[PBEsol+SOC] NaTbO₂ in R-3m (remark: doubtful: the gap is so narrow that the bands may be crossed or inverted): calculated electronic band gap = 0.05 eV
[PBEsol+DMFT] LaRu₃B₂ in P6/mmm: calculated electronic band gap = 0.00 eV